DFT results

Formula  Space group  Theory  Remark  Density of states within about 0.4 eV of the Fermi level [states/eV per atom]
Sn₅Ge₁₁  Pmm2  DFT-r2SCAN  doubtful  0.043